[PET-OMat-S (machine-learned potential)] Ca2Ir2Ni (space group Immm), (100) surface, film thickness 8.7 Å: E_surf = 1.17 J/m²
[HSE06] Mo2V5 (space group C2/m), (100) surface, film thickness 4.5 Å (remark: doubtful: it includes the strain energy of another functional's geometry): E_surf = 3.03 J/m²